First-principles data

Crystal; Space group; Case; Functional; Remark; Result
C7H4I2Se; P21/m; on the lattice of C7H4Br2Se; rVV10; doubtful; mean electron mass 1.49 electron masses
Ti5NbCu6; Immm; -; HSE06 hybrid DFT; doubtful: it includes the strain energy of another functional's geometry; energy of formation 0.04 eV per atom
ordered Hf1.5Ti0.5CS; #164; -; r2SCAN meta-GGA; -; energy of formation -1.52 eV per atom
ordered In0.625Ga0.375P; #12; -; optPBE-vdW; doubtful: it includes the strain energy of another functional's geometry; energy of formation 0.02 eV per atom